First-principles data

We ran DFT (PBEsol) on NiCoGeSi in #6 (1/1 SL) and found that its theoretical band gap is 0.00 eV. We ran DFT (PBE) on WC-type TaC and found that its theoretical band gap is 0.00 eV.